First-principles data

ordered Sn0.5Ge0.5S0.5Se0.5 (No. 11), 2D sheet, 2 layers thick by rev-vdW-DF2 => calculated direct gap Eg,dir 1.024 eV
GeSi5 (P2/c), (001) surface, 12.3 Å film, hydrogen-capped by sX-LDA => calculated direct gap Eg,dir 1.430 eV
Mg2TaN3 (C2/c), (110) surface, 14.9 Å film by HSE06 => calculated direct gap Eg,dir 2.962 eV
AuHgS (No. 12) by LDA => calculated direct gap Eg,dir 0.884 eV
TiS3 (Cmcm), sheet, 2 layers by HLE17 => calculated direct gap Eg,dir 0.617 eV; vs experiment: bulk TiS3 (P21/m): band gap = 1.3 eV
ordered Ga0.5Al1.5NP (No. 156) by HISS => calculated direct gap Eg,dir 0.471 eV, hole eff. mass (directional harmonic avg.) 0.405 m_e
Bi2S2Se (No. 166), 2D sheet, number of layers: 1 by N12-SX => calculated direct gap Eg,dir 2.250 eV
Sr6SiSn2 (No. 189) by HISS => calculated direct gap Eg,dir 0.153 eV
ZrP2O7 (No. 58) by TASK => calculated direct gap Eg,dir 5.713 eV
wolframite-type GaTaO4 (P2/c), (001) surface, 5.0 Å film by HSE06 => calculated direct gap Eg,dir 4.649 eV
TlBr (No. 194), (10-10) surface plane, t_film = 11.6 Å by sX-LDA => calculated direct gap Eg,dir 2.832 eV; vs experiment: bulk TlBr (CsCl structure, Pm-3m): smallest direct gap = 3.02 eV (4.2 K, X6+ to X6-)
ordered WSe0.5Te1.5 (No. 11), 2D sheet, number of layers: 1 by LDA => calculated direct gap Eg,dir 1.150 eV
ordered Hg0.5Zn0.5S (No. 33), (010) surface plane, t_film = 15.9 Å by HISS => calculated direct gap Eg,dir 2.573 eV
hexagonal K3Bi (No. 194), (0001) surface plane, t_film = 21.7 Å by HSE06 => calculated direct gap Eg,dir 0.575 eV
NaAuSe2 (P21/c) by vdW-DF-cx => calculated direct gap Eg,dir 0.993 eV
HgZn3S4 (P3m1), (11-20) surface, 9.6 Å film by r2SCAN => calculated direct gap Eg,dir 2.048 eV
Ca2GaGeAs (No. 11), (010) surface plane, t_film = 8.3 Å by TM (remark: doubtful: the gap is so narrow that the bands may be crossed or inverted) => calculated direct gap Eg,dir 0.103 eV
Al2SiTe (I-42d) by r2SCAN+SOC => calculated direct gap Eg,dir 1.173 eV
Li2S (No. 194) by r2SCAN => calculated direct gap Eg,dir 4.314 eV
PbZnTe2 (No. 156), 2D sheet, number of layers: 1 by HSE06+D3 => calculated direct gap Eg,dir 2.114 eV, hole eff. mass (directional harmonic avg.) 0.995 m_e
ordered Cd0.75Zn0.25S0.75Te0.25 (No. 8), (010) surface plane, t_film = 6.2 Å by HSE06 => calculated direct gap Eg,dir 2.842 eV
aragonite CaCO3, (001) surface plane, t_film = 7.9 Å by HSE06 => calculated direct gap Eg,dir 5.489 eV
RbLaSe2 (No. 166), (11-20) surface plane, t_film = 8.8 Å by GW (G₀W₀@r2SCAN) => calculated direct gap Eg,dir 4.335 eV
CdZn2S2Se (No. 186), (10-10) surface plane, t_film = 10.3 Å by HSE06 => calculated direct gap Eg,dir 2.652 eV
ThCu2P2 (No. 164), (11-20) surface plane, t_film = 7.9 Å by HSE12s => calculated direct gap Eg,dir 1.244 eV
orthorhombic CaZrO3 (Pnma) by HSE03 => calculated direct gap Eg,dir 5.422 eV
CsTiO6I (No. 149), (11-20) surface plane, t_film = 5.2 Å by vdW-DF2 => calculated direct gap Eg,dir 2.236 eV
TiSnS4 (No. 14), (010) surface plane, t_film = 9.2 Å by r2SCAN => calculated direct gap Eg,dir 0.747 eV
YScO3 (R-3) by HSE06 => calculated direct gap Eg,dir 6.348 eV
ordered GaTe0.5S0.5 (No. 12), 2D sheet, 2 layers thick by HSE06+D3 => calculated direct gap Eg,dir 1.874 eV, hole eff. mass (directional harmonic avg.) 2.453 m_e
Zr3SSe5 (No. 157), 2D sheet, number of layers: 1 by HSE06+D3 => calculated direct gap Eg,dir 2.001 eV
ordered Mg0.4Cd0.2Zn0.4Se (No. 44), (100) surface plane, t_film = 4.1 Å by PBEsol => calculated direct gap Eg,dir 2.523 eV